{"formula": "Ga₄AgPtY₂", "sg": "Amm2, no. 38", "xc": "r2SCAN", "shear modulus μ [GPa]": 61.1, "Young's modulus [GPa]": 154, "Poisson's ratio ν": 0.26, "density [g/cm3]": 8.45, "bulk modulus of elasticity [GPa]": 104, "universal anisotropy factor AU": 0.33}
{"formula": "ordered Ba₀.₇₅Sr₀.₂₅O", "sg": "Pm-3m, no. 221", "xc": "r2SCAN", "shear modulus μ [GPa]": 41.0, "Young's modulus [GPa]": 105, "Poisson's ratio ν": 0.28, "density [g/cm3]": 5.74, "bulk modulus of elasticity [GPa]": 79.1, "universal anisotropy factor AU": 0.04}
{"formula": "RhSr₂", "sg": "Fm-3m, no. 225", "xc": "r2SCAN", "shear modulus μ [GPa]": 12.1, "Young's modulus [GPa]": 32.5, "Poisson's ratio ν": 0.34, "density [g/cm3]": 4.78, "bulk modulus of elasticity [GPa]": 33.5, "universal anisotropy factor AU": 7.0}
{"formula": "Ir₉CrW₂", "sg": "P4/mmm, no. 123", "xc": "r2SCAN", "shear modulus μ [GPa]": 226, "Young's modulus [GPa]": 555, "Poisson's ratio ν": 0.23, "density [g/cm3]": 20.8, "bulk modulus of elasticity [GPa]": 342, "universal anisotropy factor AU": 0.20}
{"formula": "RhLa₆P₂S₃", "sg": "C2/m, no. 12", "xc": "r2SCAN+rVV10", "shear modulus μ [GPa]": 41.9, "Young's modulus [GPa]": 107, "Poisson's ratio ν": 0.28, "density [g/cm3]": 5.75, "bulk modulus of elasticity [GPa]": 79.6, "universal anisotropy factor AU": 0.66}
{"formula": "AgRhSr₂", "sg": "Amm2, no. 38", "xc": "r2SCAN", "shear modulus μ [GPa]": 18.7, "Young's modulus [GPa]": 48.2, "Poisson's ratio ν": 0.29, "density [g/cm3]": 5.70, "bulk modulus of elasticity [GPa]": 37.7, "universal anisotropy factor AU": 0.21}
{"formula": "PtMg₃Y₃Si₂", "sg": "P-62m, no. 189", "xc": "r2SCAN", "shear modulus μ [GPa]": 56.2, "Young's modulus [GPa]": 137, "Poisson's ratio ν": 0.22, "density [g/cm3]": 5.10, "bulk modulus of elasticity [GPa]": 80.8, "universal anisotropy factor AU": 0.40}
{"formula": "Fe₅SiB₂", "sg": "I4/mcm, no. 140", "xc": "r2SCAN", "shear modulus μ [GPa]": 126, "Young's modulus [GPa]": 314, "Poisson's ratio ν": 0.24, "density [g/cm3]": 6.91, "bulk modulus of elasticity [GPa]": 204, "universal anisotropy factor AU": 0.22}
{"formula": "Ti₅Ge₂Bi", "sg": "I4/mcm, no. 140", "xc": "r2SCAN", "shear modulus μ [GPa]": 72.2, "Young's modulus [GPa]": 182, "Poisson's ratio ν": 0.26, "density [g/cm3]": 7.11, "bulk modulus of elasticity [GPa]": 125, "universal anisotropy factor AU": 0.20}
{"formula": "AlFeAg₂O₄", "sg": "P-3m1, no. 164", "xc": "r2SCAN+U", "shear modulus μ [GPa]": 49.8, "Young's modulus [GPa]": 135, "Poisson's ratio ν": 0.36, "density [g/cm3]": 6.42, "bulk modulus of elasticity [GPa]": 156, "universal anisotropy factor AU": 7.4}
{"formula": "BaPdIn2Ge", "sg": "I4mm", "xc": "r2SCAN", "shear modulus μ [GPa]": 29.0, "Young's modulus [GPa]": 75.2, "Poisson's ratio ν": 0.30, "density [g/cm3]": 7.25, "bulk modulus of elasticity [GPa]": 61.2, "universal anisotropy factor AU": 0.15}
{"formula": "CoTiB", "sg": "P-62m, no. 189", "xc": "r2SCAN", "shear modulus μ [GPa]": 180, "Young's modulus [GPa]": 435, "Poisson's ratio ν": 0.21, "density [g/cm3]": 6.44, "bulk modulus of elasticity [GPa]": 251, "universal anisotropy factor AU": 0.07}
{"formula": "C₈H₁₃NO₂", "sg": "P2₁, no. 4", "xc": "r2SCAN+rVV10", "shear modulus μ [GPa]": 5.6, "Young's modulus [GPa]": 14.3, "Poisson's ratio ν": 0.29, "density [g/cm3]": 1.30, "bulk modulus of elasticity [GPa]": 10.8, "universal anisotropy factor AU": 2.3}
{"formula": "RuNbSi", "sg": "Ima2, no. 46", "xc": "r2SCAN", "shear modulus μ [GPa]": 96.5, "Young's modulus [GPa]": 256, "Poisson's ratio ν": 0.32, "density [g/cm3]": 8.40, "bulk modulus of elasticity [GPa]": 241, "universal anisotropy factor AU": 0.83}
{"formula": "La₄Sb₂PTe", "sg": "P2/m, no. 10", "xc": "r2SCAN+rVV10", "shear modulus μ [GPa]": 36.3, "Young's modulus [GPa]": 91.4, "Poisson's ratio ν": 0.26, "density [g/cm3]": 6.09, "bulk modulus of elasticity [GPa]": 63.5, "universal anisotropy factor AU": 1.5}
{"formula": "PdNi₉V₂", "sg": "P4/mmm, no. 123", "xc": "r2SCAN", "shear modulus μ [GPa]": 101, "Young's modulus [GPa]": 263, "Poisson's ratio ν": 0.30, "density [g/cm3]": 9.18, "bulk modulus of elasticity [GPa]": 224, "universal anisotropy factor AU": 0.66}
{"formula": "GaY₈P₃Se₄", "sg": "R-3m, no. 166", "xc": "r2SCAN", "shear modulus μ [GPa]": 52.8, "Young's modulus [GPa]": 130, "Poisson's ratio ν": 0.23, "density [g/cm3]": 5.16, "bulk modulus of elasticity [GPa]": 79.2, "universal anisotropy factor AU": 0.56}
{"formula": "Sn₂Al₃RuSc₃", "sg": "P-62m, no. 189", "xc": "r2SCAN", "shear modulus μ [GPa]": 58.3, "Young's modulus [GPa]": 144, "Poisson's ratio ν": 0.23, "density [g/cm3]": 5.22, "bulk modulus of elasticity [GPa]": 89.0, "universal anisotropy factor AU": 0.26}
{"formula": "ScNi2RuC", "sg": "P4/mmm", "xc": "r2SCAN", "shear modulus μ [GPa]": 75.0, "Young's modulus [GPa]": 202, "Poisson's ratio ν": 0.34, "density [g/cm3]": 7.63, "bulk modulus of elasticity [GPa]": 214, "universal anisotropy factor AU": 0.97}
{"formula": "Y2Pd3Ag2", "sg": "C2/m", "xc": "r2SCAN", "shear modulus μ [GPa]": 36.5, "Young's modulus [GPa]": 97.9, "Poisson's ratio ν": 0.34, "density [g/cm3]": 8.92, "bulk modulus of elasticity [GPa]": 102, "universal anisotropy factor AU": 1.1}
{"formula": "AuPd₄B", "sg": "C2/c, no. 15", "xc": "r2SCAN", "shear modulus μ [GPa]": 47.3, "Young's modulus [GPa]": 130, "Poisson's ratio ν": 0.37, "density [g/cm3]": 12.3, "bulk modulus of elasticity [GPa]": 170, "universal anisotropy factor AU": 0.17}
{"formula": "BiSnZn₂Ba", "sg": "P4/nmm, no. 129", "xc": "r2SCAN+rVV10", "shear modulus μ [GPa]": 26.7, "Young's modulus [GPa]": 68.2, "Poisson's ratio ν": 0.28, "density [g/cm3]": 7.45, "bulk modulus of elasticity [GPa]": 51.3, "universal anisotropy factor AU": 0.32}
{"formula": "AlPt₂", "sg": "Pmma, no. 51", "xc": "r2SCAN", "shear modulus μ [GPa]": 94.6, "Young's modulus [GPa]": 249, "Poisson's ratio ν": 0.32, "density [g/cm3]": 15.8, "bulk modulus of elasticity [GPa]": 228, "universal anisotropy factor AU": 0.30}
{"formula": "VTiInF₆", "sg": "C2/c, no. 15", "xc": "r2SCAN+U", "shear modulus μ [GPa]": 9.9, "Young's modulus [GPa]": 27.2, "Poisson's ratio ν": 0.37, "density [g/cm3]": 3.56, "bulk modulus of elasticity [GPa]": 32.3, "universal anisotropy factor AU": 0.73}